DFT results

Y2NiZn3 (Pmm2) by r2SCAN meta-GGA → B0 78 GPa